With MS0, we obtain for an orthorhombic Pd-Au compound Pd3Au4(010) slab (space group Immm, #71) (thickness t = 5.9 Å) (remark: doubtful: it includes the strain energy of another functional's geometry) a specific surface energy of 1.5 J/m^2.
Calculations on a tetragonal titanium tantalum niobium nitride TiTaNb2N4(110) slab (space group P4mm, #99) (thickness t = 4.3 Å) with r²SCAN+D3(BJ)-ATM yield a specific surface energy of 1.6 J/m^2.
Calculations on a monoclinic Au-Cu-Zn compound Au4Cu2Zn3(010) slab (space group C2/m, #12) (thickness t = 7.6 Å) with DFT (r2SCAN) yield a specific surface energy of 1.3 J/m^2.
Calculations on a tetragonal Sc-Pd-Zn compound Sc5Pd4Zn(110) slab (space group P4/mmm, #123) (thickness t = 6.9 Å) with DFT (PBEsol) yield a specific surface energy of 1.4 J/m^2.
Calculations on the (010) surface of ScMoB2 (space group Amm2) (4.9 Å film) with DFT (r2SCAN) yield a specific surface energy of 3.2 J/m^2.
Calculations on an orthorhombic indium gallium arsenide InGaAs2(010) slab (space group Pmc2_1, #26) (thickness t = 14.4 Å) with hybrid DFT (HSE06) yield a specific surface energy of 0.5 J/m^2.
Calculations on the (100) surface of Sr4Sn2Bi5 (space group P2/m) (16.0 Å film) with r²SCAN+SOC yield a specific surface energy of 0.5 J/m^2.
With TM, we obtain for a cubic niobium silicide NbSi(001) slab (space group P2_13, #198) (thickness t = 10.0 Å) (remark: doubtful: it includes the strain energy of another functional's geometry) a specific surface energy of 2.3 J/m^2.
Calculations on a rhombohedral Bi2Sb2Te3(11-20) slab (space group R-3m, #166) (thickness t = 8.7 Å) with rSCAN (remark: doubtful: it includes the strain energy of another functional's geometry) yield a specific surface energy of 0.3 J/m^2.
With DFT (r2SCAN), we obtain for a rhombohedral strontium rhodium fluoride SrRhF6(11-20) slab (space group R-3m, #166) (thickness t = 10.8 Å) a specific surface energy of 0.2 J/m^2.
With PET-MAD-S 1.6 (machine-learned potential), we obtain for a cubic W-Pd compound WPd12(001) slab (space group Im-3, #204) (thickness t = 11.0 Å) a specific surface energy of 1.9 J/m^2.
Calculations on an orthorhombic Ni-Al compound Ni5Al3(100) slab (space group Pbam, #55) (thickness t = 7.4 Å) with MACE-MPA-0 (machine-learned potential) yield a specific surface energy of 2.2 J/m^2.
With DFT-LDA, we obtain for the (11-20) surface of GaB2P2Sb (space group P3m1) (7.2 Å film) (remark: doubtful: it includes the strain energy of another functional's geometry) a specific surface energy of 1.0 J/m^2.
Calculations on a rhombohedral Co-Pt-Ni compound CoPtNi3(11-20) slab (space group R3m, #160) (thickness t = 7.7 Å) with HSEsol (remark: doubtful: it includes the strain energy of another functional's geometry) yield a specific surface energy of 2.0 J/m^2.
With hybrid DFT (HSE06), we obtain for a hexagonal W-Ni compound WNi3(10-10) slab (space group P6_3/mmc, #194) (thickness t = 8.7 Å) (remark: doubtful: it includes the strain energy of another functional's geometry) a specific surface energy of 2.1 J/m^2.
With PET-MAD-S 1.6 (machine-learned potential), we obtain for a tetragonal Ta-Sn compound Ta8Sn(100) slab (space group I4/mmm, #139) (thickness t = 14.7 Å) a specific surface energy of 3.2 J/m^2.